Calculated properties

We ran r2SCAN on the zirconium iron silicide Zr2Fe3Si [P6_3/mmc] and found that its ratio of the second-greatest to the greatest of the three principal plasma energies is 0.69, its share of sunlight that a flat surface absorbs is 41 %, its transmittance of daylight through a film 10 nm thick is 18 %, its plasmonic quality −ε1/ε2 at 633 nm is 0.01, its reflectance at 633 nm is 60 % and its contrast of the reflectance between polarisations at 633 nm is 1 points.
We ran r2SCAN on ordered Hf0.5Ti0.5N [R-3m] and found that its ratio of the second-greatest to the greatest of the three principal plasma energies is 1, its share of sunlight that a flat surface absorbs is 21 %, its transmittance of daylight through a film 200 nm thick is 0.00 %, its plasmonic quality −ε1/ε2 at 555 nm is 2.20, its reflectance at 555 nm is 76 % and its contrast of the reflectance between polarisations at 555 nm is 2 points.